1. N diffusion along the coincidence interface of Ir(111) with N-terminated WC-type TaN(0001), matched at 16:13 surface cells, rotated by 13.9°, TaN strained by 2.7% and 2.7%: RPBE (remark: the same calculation in r2SCAN missed its lab check; an idealized interface) E(substitutional N) − E(most stable N state there) 0.15 eV